DFT results

| Formula | Symmetry | System | Theory | Remark | Work function φ [eV] | experiment |
|---|---|---|---|---|---|---|
| Ga6RhSr2 | P-3m1, no. 164 | (10-10) slab, 15.6 Å film | PBEsol | - | 2.66 | - |
| Al2TiV | P4/mmm, no. 123 | (110) slab, 3.8 Å film | TM | - | 4.12 | - |
| GeSiSrZn2 | I4mm, no. 107 | (100) slab, 8.7 Å film | r²SCAN | doubtful | 3.36 | - |
| Pd3V2 | Cmcm, no. 63 | (001) slab, 8.7 Å film | r²SCAN | - | 4.74 | - |
| NbTi2 | I4/mmm, no. 139 | (001) slab, 13.1 Å film | r²SCAN | - | 3.34 | - |
| F3Ir2O2 | - | (001)-oriented film, about 11 Å thick (on the ordered crystal's own axes), with Cl for the outermost F | PBEsol | - | 6.23 | - |
| In2Sn | C2/m | (001) surface, 13.0 Å film | PBEsol | - | 4.17 | - |
| Pt3Sn4 | C2/m, no. 12 | (001) slab, 10.8 Å film | PBEsol | - | 4.59 | - |
| Cu3Pt4 | I4/mmm, no. 139 | (100) slab, 5.4 Å film | HSE06 | - | 5.29 | - |
| NbRu5 | Cmmm | (100) surface, 3.8 Å film | r²SCAN | - | 4.37 | - |
| PPd2Sn | Pnma, no. 62 | (100) slab, 13.8 Å film | HSE06 | - | 4.36 | - |
| hcp hafnium | - | (0001) slab, 15.0 Å film | LDA | - | 4.57 | Hf (hcp, P63/mmc): work function 3.9 eV (photoemission) |
| Cu5PtZn6 | Immm, no. 71 | (001) slab, 17.2 Å film | r²SCAN | - | 4.69 | - |
| MgO8Pt3 | R-3m, no. 166 | 2D sheet, 2 layers | PBEsol | - | 7.48 | - |
| In2Li3 | R-3m, no. 166 | (10-11) slab, 3.9 Å film | r²SCAN | doubtful | 2.78 | - |
| AuFe2Pd8 | C2/m, no. 12 | (001) slab, 11.8 Å film | PBEsol | - | 4.63 | - |
| CaMgSb2 | Pmmn, no. 59 | (100) slab, 10.9 Å film | HSE06 | doubtful | 4.14 | - |
| LiTl | Pm-3m, no. 221 | (110) slab, 12.1 Å film | HISS | - | 3.66 | - |
| Bi2NTi6 | P-3m1, no. 164 | (0001) slab, 4.8 Å film | HSE06 | - | 3.94 | - |
| HfIrGe | P63mc | (10-10) surface, 11.0 Å film | LDA | doubtful: the cells may differ in a second way, such as a distortion that only some of them made, so their differences needn't come from the stated change | 4.99 | - |
| C2NbV2 | R-3m, no. 166 | (11-20) slab, 10.5 Å film | LDA | - | 3.62 | - |
| TaMo | P4mm | (110) surface, 6.8 Å film | PBEsol | - | 4.74 | - |
| InAl5 | P4/mmm | (110) surface, 8.3 Å film | r2SCAN+rVV10 | - | 4.32 | - |
| Mo2IrCo | P4/mmm | (110) surface, 5.7 Å film | MS0 | - | 4.49 | - |